Calculated properties

[RPBE ΔSCF on r2SCAN+rVV10 geometries] bare RuAl(110), surface Ru atom (bonded to 6 Al and 4 Ru, and to Al of the adsorbate; level with the adsorbate-free surface's top heavy atom) beside intact adsorbed AlMe2(OiPr), coverage 1.00 per nm² (remark: its lab check passed, but had no case like this; its calibration, in a metal, may not carry over; at best metastable, as a reacted form is lower): core-level Ru 3d5/2 binding energy (from the Fermi level, calibrated to one measured line) = 278.55 eV
[PBEsol ΔSCF on r2SCAN+rVV10 geometries] bare Ru(0001) slab, surface Ru atom (bonded to 9 Ru, and to Mo of the adsorbate; 0.1 Å below the adsorbate-free surface's top heavy atom) beside intact adsorbed MoCl5, adsorption density 0.99 nm⁻² (remark: its lab check passed, but had no case like this): core-level Ru 3d5/2 binding energy (from the Fermi level, calibrated to one measured line) = 279.76 eV, core-level Ru 3d5/2 binding-energy shift (relative to the substrate's own line) = -0.23 eV